tetragonal Au2PdCuIn2 [P-4m2] by r2SCAN-L → electronic density of states near the Fermi level (within about 0.2 eV) 0.341 states/eV per atom
tetragonal Zr2VZn [P4/mmm] by r²SCAN → electronic density of states near the Fermi level (within about 0.2 eV) 1.340 states/eV per atom, average v_F 2.777 10⁵ m/s, ħω_p (directional average) 4.380 eV, free-carrier plasma energy in the ab plane 4.674 eV, c-axis Drude plasma frequency 3.723 eV, orientation-averaged ρλ product 9.037 10⁻¹⁶ Ω m²
tetragonal LaNb2Ru3 [P4/mmm], +2.4% (100) biaxial strain by r²SCAN → electronic density of states near the Fermi level (within about 0.2 eV) 0.631 states/eV per atom, E(ε) − E(0) 21.31 meV per atom, direction-averaged in-plane stress σ_ip (positive for tension) 7.533 GPa
rhombohedral YNiAuZn [R3m], +2.25% biaxial strain in (0001), no Poisson relaxation by MS-PBEl → electronic density of states near the Fermi level (within about 0.2 eV) 0.574 states/eV per atom, average v_F 5.518 10⁵ m/s, E(ε) − E(0) 13.48 meV per atom, direction-averaged in-plane stress σ_ip (positive for tension) 4.736 GPa